Calculated properties

According to HSE12, a (11-20)-oriented surface of rhombohedral AuLiH2 (space group R-3m, rhombohedral) (t_film = 7.8 Å) has an ionization potential (IP) of 5.40 eV.
At the HSE06+D3(BJ) level, neutral interstitial Xe (Xe_i) in monoclinic ZnLiCl3 (space group C2/m, monoclinic) (supercell size: 30 atoms, reference: pure elements) (remark: doubtful: it includes the strain energy of another functional's geometry) shows an energy of formation of 1.88 eV.
According to HISS, a (001)-oriented surface of monoclinic SbVO4 (space group P2_1/c, monoclinic) (t_film = 7.7 Å) (remark: not the ground state) has an ionization potential (IP) of 6.58 eV.
At the r2SCAN+rVV10 level, tetragonal NiCs2Br5 (space group I4mm, tetragonal) shows a CBM effective mass of 2.19 m_e.